1. ScHf4Rh5 in P4/mmm, (110) surface, 4.6 Å film: GGA-PBEsol E_vac − EF 3.92 eV
2. Rh1 Ru1 Si2 Sr2 in No. 115, neutral B in an interstitial position (B_i), periodic cell with 24 atoms: mBEEF average DOS within approximately ±0.4 eV of the Fermi level 0.405 states/eV per atom
3. Ge3 Hf5 in No. 193, W substitutional on Hf (W_Hf) (8-fold site), 1-in-20 replacement: r²SCAN unit cell dimension a 7.931 Å, c lattice constant 5.503 Å, average distance from the dopant site to its 8 nearest neighbors 2.756 Å, atomic volume change ΔΩ/Ω0 -1.184 %
4. Al6 Gd1 Y2 Zn6 in No. 69: GGA-PBEsol average volume per atom 17.9 A^3/atom
5. ZnO (zinc(II) oxide) in No. 160, (11-20) face, 9.7 Å thick: GAM calculated minimum vertical band gap 1.572 eV [experimental value: bulk ZnO (adamantine, P63mc): band gap = 3.3 eV (300 K)]
6. Cu2 La1 O4 in No. 88, neutral Cu monovacancy (V_Cu), periodic cell with 28 atoms: GGA-PBEsol average DOS within approximately ±0.4 eV of the Fermi level 0.305 states/eV per atom, spin polarization P close to the Fermi level 9.91 %, net magnetic moment of the simulation cell (spin only) 0.886 μB, largest atomic spin magnetic moment 0.219 μB
7. MgTi in P4/nmm, (101) surface, 8.2 Å film: GGA-PBEsol average DOS within approximately ±0.2 eV of the Fermi level 1.024 states/eV per atom
8. Fe1 K1 Mo2 O8 in No. 164, neutral O monovacancy (V_O) (1-fold site), 36 atoms per supercell, pure elements as reference: r²SCAN defect formation energy 4.45 eV